First-principles data

When tetragonal KGa$_{3}$(110)/orthorhombic GeS(100) is calculated with r²SCAN+rVV10 with HSE06 band edges, the valence band offset (KGa$_{3}$ relative to GeS) is 0.756 eV and the conduction band offset (KGa$_{3}$ relative to GeS) is -0.413 eV.

When Im-3m Li(100) on P4/mmm NbIr(110), fit 3 is calculated with r²SCAN+rVV10, the work of separation is 2.37 J/m2, the shortest interatomic distance across the interface is 2.54 angstrom and the contact potential difference Φ(Li) − Φ(NbIr) is -1.70 eV.

When Pm-3m ScPt3(100) on Pm-3m PbTiO3(100) is calculated with r²SCAN+rVV10 with HSE06 band edges (remark: this method failed a lab check: a barrier's change between two metals on one substrate), the Schottky barrier height for electrons is 0.375 eV and the Schottky barrier height for holes is 2.33 eV.

We ran r²SCAN+rVV10 with HSE06 band edges on Pm-3m TbHg(111) on P3121 Se(10-10) (remark: this method failed a lab check: a barrier's change between two metals on one substrate; 4f levels left out) and found that its Schottky barrier height for electrons is 0.454 eV and its Schottky barrier height for holes is 1.12 eV.